DFT results

cubic SrH2 (strontium hydride) (Fm-3m), (111)-oriented surface, d_slab = 6.8 Å by PET-OMAD-S (machine-learned potential) -> surface energy per unit area 0.36 J/m^2
(110) cubic Na2PtH6 surface (Fm-3m), d_slab = 7.7 Å by TPSS -> E_vac − E_VBM 6.40 eV
rhombohedral Pb4GeSeTe4 (R3m) by PET-OMat-S (machine-learned potential) -> volume per atom 33.2 Å³/atom
(110) tetragonal VTaC2 surface (P4/mmm), d_slab = 6.5 Å by GGA-PBEsol -> mean NN distance 2.082 angstrom, extent of the slab's atomic coordinates along the surface normal 4.462 angstrom, separation of the closest pair of atoms 1.965 angstrom
orthorhombic Ba2CoO4 (Pnma), neutral Ba vacancy (9-fold site), 28 atoms/cell by r²SCAN (remark: not the ground state) -> total spin moment m_s of the cell 18 μ_B, largest local spin magnetic moment μ_spin 2.865 μ_B
orthorhombic ThFe2CSi (Cmcm), neutral Si vacancy, 30 atoms per supercell, pure elements as reference by GGA-PBEsol (remark: doubtful) -> defect formation energy 4.59 eV
(10-10) rhombohedral Co3Cu3Al2 surface (R-3m), d_slab = 3.5 Å by SevenNet-l3i5 (machine-learned potential) -> surface energy per unit area 1.86 J/m^2
(11-20) rhombohedral SrPbF4 surface (R-3m), d_slab = 8.4 Å by GGA-PBE -> surface energy per unit area 0.35 J/m^2
(010) orthorhombic In2GaP2As surface (Imm2), d_slab = 18.3 Å by r²SCAN -> electron affinity χ 3.83 eV
trigonal ordered W0.5Mo0.5N (P3m1), neutral N vacancy (site 2 of 4), 32 atoms per supercell, pure elements as reference by r²SCAN (remark: doubtful: it includes the strain energy of another functional's geometry) -> defect formation energy 1.58 eV
(0001) A-type yttrium oxide surface, d_slab = 5.9 Å by MACE-MPA-0 (machine-learned potential) -> surface energy per unit area 0.74 J/m^2; vs expt.: Y2O3 (cubic, Ia-3): mean surface energy = 1.66 J/m² (surface enthalpy)
(010) orthorhombic CoNiB surface (Ima2), d_slab = 4.9 Å by GGA-PBEsol -> surface energy per unit area 3.20 J/m^2
(010) orthorhombic BGaAlP3 surface (Imm2), d_slab = 7.2 Å by PBE+D3 -> E_vac − E_VBM 5.00 eV
(001) monoclinic ordered Ge0.5Si0.5O2 surface (P21/c), d_slab = 9.4 Å by GGA-PBEsol -> calculated direct band gap 2.478 eV
sinoite (disilicon dinitride oxide), (110)-oriented surface, d_slab = 9.4 Å by PBE0 -> calculated band-gap energy 5.88 eV
TaCuS2 (P63mc), Zr substituting for Ta, 1 in 8 by GGA-PBE -> mean density of states in a window of roughly ±0.4 eV centred on E_F 0.098 states/eV per atom
(001) orthorhombic palladium monosilicide surface, d_slab = 15.2 Å by GGA-PBEsol -> work function Φ 4.69 eV
(100) monoclinic ordered Mg0.6Zn0.4O surface (C2/m), d_slab = 13.1 Å by PBE+D3(BJ) (remark: doubtful: it includes the strain energy of another functional's geometry) -> surface energy per unit area 3.00 J/m^2
(001) tetragonal MnFeO2 surface (I41/amd), d_slab = 6.7 Å by PET-OMat-S (machine-learned potential) -> surface energy per unit area 0.69 J/m^2
(010) orthorhombic Ga2AlAs3 surface (Imm2), d_slab = 18.1 Å by GGA-PBEsol -> electron affinity χ 4.30 eV
(11-20) wurtzite aluminum nitride surface, d_slab = 4.7 Å by HSE06@PBE -> calculated direct band gap 3.236 eV; vs expt.: bulk AlN (2H, P63mc): band gap = 6.2 eV (300 K)
monoclinic ordered Hf0.5Zr0.5N (Pm), neutral Hf vacancy (site 1 of 3), 24 atoms per supercell, pure elements as reference by r²SCAN -> defect formation energy 2.36 eV
wurtzite ZnTe (P63mc), (10-10) surface, 11.3 Å film by Stillinger-Weber (force field) -> surface energy per unit area 0.62 J/m^2; vs expt.: ZnTe (F-43m): surface energy = 0.56 J/m² ((110) face, fracture energy, fracture experiments)
trigonal MgCdZnTe3 (P3m1), Sb on the Te site (next to 4 Cd), site fraction 1/18 by optB88-vdW (remark: doubtful: the moment doesn't fit the electron count, so bands are partly filled on this k-mesh) -> calculated largest energy gap near the Fermi level 0.760 eV, calculated energy separation between the highest filled and lowest empty states 0.000 eV